Co1 Mg3 Pd2 Sn3 (No. 189) was studied in DFT (r2SCAN), where its number of 5p electrons per tin atom in filled states equals 3.2 and its occupied Sn 5p band centre relative to E_F equals -3.43 eV.
Within hybrid DFT (HSE06), Ba2 Nb3 O12 W1 (No. 166) is found to have a calculated VBM–CBM gap of 1.26 eV.
Ca₂MnV₂O₈·2H₂O (No. 2) was studied in r2SCAN+U, where its shortest O–H bond length equals 0.98 Å, its shortest V–O bond length equals 1.68 Å, its shortest Mn–O bond length equals 2.10 Å and its shortest Ca–O bond length equals 2.34 Å.
Within DFT (r2SCAN), F12 K1 Li4 Zn3 (No. 204) is found to have a zinc site moment of 0.11 μB and a fluorine site moment of 0.06 μB.